Computed values

compound & space group & theory & result \\
\hline
Hf₄AlGe₇ & I4̄m2 & r2SCAN & reflectivity at 450 nm 54 %; reflectivity at 550 nm 57 %; reflectivity at 633 nm 58 %; reflectivity at 650 nm 59 % \\
BaCaAl4O8 & P-31m & r2SCAN & r²SCAN bandgap excluding SOC 5.36 eV \\
Rb₄BaGe₃O₉ & C2 & r2SCAN & per-atom electron population of the occupied Ge(4p) states 1.0; centre of gravity of the occupied Ge 4p states with respect to the top of the valence band -3.38 eV; per-atom electron population of the occupied O(2p) states 5.2; centre of gravity of the occupied O 2p states with respect to the top of the valence band -1.55 eV \\
YRe4B4 & P42/nmc & r2SCAN & 400–700 nm absorption cross section per volume of a sphere in water in the small-particle limit 15 μm²/μm³; 700–1350 nm absorption cross section per volume of a sphere in water in the small-particle limit 4.8 μm²/μm³ \\
KZnScS₃ & Cmcm & r2SCAN & energy above hull (E_hull) 20 meV per atom; cohesive energy 4.20 eV/atom; calculated density 3.00 g/cm³ \\
Cs₂HfBrCl₅ & I4mm & r²SCAN+rVV10 & Hf–Cl nearest-neighbor distance 2.45 Å; Hf–Br nearest-neighbor distance 2.62 Å; Cs–Cl nearest-neighbor distance 3.66 Å \\
MgCo₄B₄ & Cmme & r2SCAN & Fermi-level density of states 0.34 per eV per atom \\
Cu₂MnSiTe₄ & I4̄2m & r²SCAN+rVV10 & energy separation to the next valence band of the same spin 0.01 eV \\
C₄H₅ON₂Br & P1̄ & r²SCAN+rVV10 & stiffness matrix element C11 29.0 GPa; stiffness matrix element C12 9.2 GPa; stiffness matrix element C13 12.0 GPa; stiffness matrix element C22 27.1 GPa; stiffness matrix element C23 4.0 GPa; stiffness matrix element C33 16.6 GPa \\
potassium amidosulfate (KNH₂SO₃) & Pbcm & r2SCAN & n-type DOS effective mass 0.54 m0; conduction-band effective DOS at 300 K 9.8e+18 cm^-3; spacing of the two lowest CBs 1.67 eV; hole eff. mass 5.3 m0; DOS effective mass m*_DOS (holes) 5.7 m0; VB effective density of states at 300 K 3.5e+20 cm^-3 \\
Zr₃Co₂NiAl₃ & P6̄2m & r2SCAN & V_zz(Zr) 4.92 ×10²¹ V/m²; quadrupole asymmetry parameter for zirconium 0.64; absolute value of eQV_zz/h at the zirconium nucleus 20.9 MHz; maximum zirconium nuclear quadrupole resonance (NQR) frequency 5.87 MHz; V_zz(Co) 10.3 ×10²¹ V/m²; quadrupole asymmetry parameter for cobalt 0.00 \\
CsMo(SO₄)₂ & P3̄ & r²SCAN+U & S–O nearest-neighbor distance 1.45 Å; Mo–O nearest-neighbor distance 2.12 Å; Cs–O nearest-neighbor distance 3.12 Å \\
Cs₂CdF₅ & P4/mmm & r2SCAN & average net Bader charge per Cs atom 0.93 e; average net Bader charge per Cd atom 1.63 e; average net Bader charge per F atom -0.70 e \\
CaAu3Ge2 & C2/m & r2SCAN & DOS at E_F with SOC 0.32 per eV per atom \\
BiScSe & P4/nmm & r²SCAN+rVV10 & Fermi-level density of states 0.46 per eV per atom \\
RhGeF6 & P-1 & r2SCAN & valence band edge splitting ΔE_v between spin channels 0.12 eV; opposite-spin CBM relative to the overall CBM 0.54 eV \\
ordered V₃Sn₀.₅Ge₀.₅ & Pm3̄ & r2SCAN & per-atom electron population of the occupied Ge(4s) states 1.4; centroid of the occupied Ge 4s PDOS (E_F = 0) -9.45 eV; per-atom electron population of the occupied Ge(4p) states 3.3; centroid of the occupied Ge 4p PDOS (E_F = 0) -3.50 eV \\
RbCuPdS₅ & P2₁/m & r2SCAN & valence-band hole effective mass at an angle of 17° to a 0.88 m0; hole effective mass m_h* at 17° from the (001) normal 1.1 m0; effective mass of holes in the b direction 4.8 m0 \\
SrZrTe₄ & Cmcm & r²SCAN+rVV10 & N_4d(E_F) of Sr in states/(eV·Sr atom) 0.14; N_4d(E_F) of Zr in states/(eV·Zr atom) 0.10; N_5s(E_F) of Te in states/(eV·Te atom) 0.017; N_5p(E_F) of Te in states/(eV·Te atom) 0.51 \\
TiMn₄Al₃ & P4/mmm & r2SCAN & unscreened Drude plasma energy 4.69 eV; minimum principal-axis bare plasma energy ħω_p,min 3.47 eV; lowest-energy plasmon 17.37 eV; fraction of incident sunlight absorbed by an opaque specimen 44 %; daylight transmittance of a 10 nm film 26 %; width of the energy range where the principal components of Re ε differ in sign 0.00 eV \\
Ti₂As & Pnma & r2SCAN & CIE 1976 lightness 76; CIELAB red-green coordinate a* 0.00; b* 1; metric chroma C*_ab 1 \\
Na₂ZnMn₂O₆ & C2/m & r²SCAN+U & VB effective density of states at 300 K 3.2e+20 cm^-3; energy separation to the next valence band of the same spin 0.08 eV; E_VBM − E_VBM(opposite spin) 0.19 eV \\
TiTe2 & P63mc & r²SCAN+rVV10 & per-atom electron population of the occupied Ti(3d) states 2.8; centroid of the occupied Ti 3d PDOS (E_F = 0) -2.37 eV; per-atom electron population of the occupied Te(5s) states 1.8; centroid of the occupied Te 5s PDOS (E_F = 0) -11.19 eV; per-atom electron population of the occupied Te(5p) states 4.4; centroid of the occupied Te 5p PDOS (E_F = 0) -2.80 eV \\
La₂MnO₂Se₂ & P4̄m2 & r2SCAN & n-type DOS effective mass 1.0 m0; conduction-band effective DOS at 300 K 2.5e+19 cm^-3; separation between the lowest conduction band and the next one of the same spin 0.04 eV; hole eff. mass 2.1 m0; DOS effective mass m*_DOS (holes) 7.0 m0; VB effective density of states at 300 K 4.6e+20 cm^-3 \\